r²SCAN predicts that interstitial Cl in Sc3Zr5N8 (R-3m) (remark: with one N atom pushed out of its site, with the framework broken) has a binding energy for single-Cl insertion of -5.43 eV. r²SCAN predicts that a chlorine interstitial defect in Zr4SiN2 (Cmcm) (remark: with the framework broken) has a binding energy for single-Cl insertion of -2.47 eV. r²SCAN gives a chlorine interstitial defect in yttrium indium nitride Y3InN (Pm-3m) a binding energy for single-Cl insertion of -0.04 eV, a volume change on inserting one Cl atom of 21.2 Å^3 and a ΔM_tot of the cell on adding one Cl atom of 0.00 μB. r²SCAN predicts that a chlorine interstitial defect in alpha-divanadium carbide (remark: with one C atom pushed out of its site, with the framework broken) has a binding energy for single-Cl insertion of -2.23 eV. r²SCAN gives a chlorine interstitial defect in niobium molybdenum aluminum carbide Nb2Mo2AlC3 (P63/mmc) a binding energy for single-Cl insertion of -0.91 eV, a volume change on inserting one Cl atom of 14.7 Å^3 and a ΔM_tot of the cell on adding one Cl atom of 0.00 μB. r²SCAN predicts that interstitial Cl in TaW7 (P4/mmm) has a binding energy for single-Cl insertion of -7.27 eV, a volume change on inserting one Cl atom of 20.8 Å^3 and a ΔM_tot of the cell on adding one Cl atom of 0.00 μB. r²SCAN gives interstitial Cl in HfZr2N4 (Cmcm) (remark: may include the filling of a band, with the framework broken) a binding energy for single-Cl insertion of -1.52 eV. r²SCAN predicts that a chlorine interstitial defect in zirconium nickel arsenide Zr3NiAs2 (Pnma) has a binding energy for single-Cl insertion of 0.20 eV, a volume change on inserting one Cl atom of 20.7 Å^3 and a ΔM_tot of the cell on adding one Cl atom of 0.00 μB.